DFT results

Compound	Space group	Method	Result
Ga₄Au₃PdCa₂	P4̄m2	DFT (r2SCAN)	Pd NQCC (absolute value) 59.2 MHz; highest zero-field quadrupole resonance frequency of the Pd nuclei 17.8 MHz
Al₂CaGe₂	P3̄m1	hybrid DFT (HSE06)	calculated electronic band gap 0.00 eV
YAu2Al4Si	P4/nmm	DFT (r2SCAN)	N(EF) 0.18 per eV per atom
NdCo2Ge2	I4/mmm	DFT (r2SCAN)	L* value 72; a* coordinate in CIELAB color space -2; b* (CIELAB color) 4; chroma C* 4